First-principles data

HSE06 run on Sr₂Li₂SiGe (P4mm) finished: calculated energy gap = 0.00 eV
optB86b-vdW run on ScCo₂In (Fm3̄m) (remark: without LO-TO splitting) finished: highest-frequency Γ mode without LO–TO splitting = 256 cm-1
PET-OMAD-S (machine-learned potential) run on InGa₂AlSb₄ (Cm) finished: atomic volume = 30.1 A^3/atom
PET-MAD-S 1.6 (machine-learned potential) run on LaGaAl₃ (I4mm) finished: elastic stiffness coefficient c44 = 40.70 GPa, polycrystalline Poisson's ratio ν (Hill average) = 0.286, v_L (polycrystal) = 5.252 km s⁻¹, transverse wave speed c_T in a polycrystalline solid = 2.876 km s⁻¹, Θ_D (elastic) = 349.1 K
PBEsol run on NbRuAl (Cmcm) finished: atomic volume = 15.5 A^3/atom
HSE06 run on BaAu₂Zn₂ (I4/mmm) finished: lowest Γ-point phonon frequency excluding acoustic modes (imaginary reported as negative) = 55.04 cm-1
rev-vdW-DF2 run on Ti₂IrSi₅ (C222), fixed Ti₂IrAl₅ cell finished: density of states within about 0.2 eV of the Fermi energy = 0.569 states/eV per atom
PBEsol run on La₃LuAg₄O₄ (I4mm) finished: density of states within about 0.4 eV of the Fermi energy = 0.232 states/eV per atom
HSE06 run on Hg₃ZnS₃Te (Pm) finished: calculated direct band gap = 0.555 eV, reciprocal of the direction-averaged inverse hole effective mass = 0.177 m0
r2SCAN run on CaMnS₂O₈ (C2/m) (remark: doubtful: two programs disagree under PBEsol) finished: lowest Γ-point phonon frequency excluding acoustic modes (imaginary reported as negative) = -40.38 cm-1
AM05 run on ScInCdSe3 (Cmcm) finished: electron band mass = 0.63 m0
WC run on RbTlTe (R3m) finished: calculated energy gap = 1.38 eV